Simulation summary

Task: estimate the DFT (r2SCAN) result for Ir₄GaZnTe₄ (space group P3̄m1).
Answer: shear elastic modulus 20 GPa and elastic modulus 52 GPa

Q: What does DFT (r2SCAN) give for PtIr₂K₂Ge₃ (space group Cmcm)?
A: The shear elastic modulus is 25 GPa and the elastic modulus is 64 GPa.

Task: estimate the DFT (r2SCAN) result for FeNbSb (space group F4̄3m).
Answer: shear elastic modulus 89 GPa and elastic modulus 229 GPa

Q: What does DFT (r2SCAN) give for Ba₂Sc₂B₄O₁₁ (space group C2/c)?
A: The shear elastic modulus is 40 GPa and the elastic modulus is 107 GPa.

Q: What does DFT (r2SCAN) give for HgSrTe₂ (space group Pnnm)?
A: The shear elastic modulus is 10 GPa and the elastic modulus is 25 GPa.

Q: What does DFT (r2SCAN) give for W₂TaHf₂C₅ (space group P3m1)?
A: The shear elastic modulus is 209 GPa and the elastic modulus is 515 GPa.

Task: estimate the DFT (r2SCAN) result for NaLaO₅S (space group P2₁/c).
Answer: shear elastic modulus 28 GPa and elastic modulus 74 GPa

Task: estimate the DFT (r2SCAN) result for Hf₂Nd₂O₇ (space group Fd3̄m).
Answer: shear elastic modulus 101 GPa and elastic modulus 256 GPa

Q: What does r²SCAN+U give for TaSn₈Cr₇YAs₇O₄₈ (space group Cmm2)?
A: The shear elastic modulus is 113 GPa and the elastic modulus is 289 GPa.

Task: estimate the DFT (r2SCAN) result for Ca₂AsI (space group R3̄m).
Answer: shear elastic modulus 22 GPa and elastic modulus 53 GPa

Task: estimate the r²SCAN+rVV10 result for La₂BaSbTe₂ (space group P3̄m1).
Answer: shear elastic modulus 27 GPa and elastic modulus 69 GPa

Q: What does DFT (r2SCAN) give for ThSiS₄ (space group I4₁/acd)?
A: The shear elastic modulus is 26 GPa and the elastic modulus is 67 GPa.